First-principles data

Q: What does DFT (r2SCAN) give for AmB4O8 (C2/c)?
A: The m_h* at 25° from [101] is 3.9 m0, the hole mass along the b-axis is 9.0 m0 and the m_h* at 18° from [10−1] is 13 m0.

Q: What does r2SCAN+rVV10 give for Hg3AsSe4Br (P63mc)?
A: The hole effective mass m_h* in the (001) plane is 6.9 m0 and the hole effective mass along the c axis is 0.66 m0.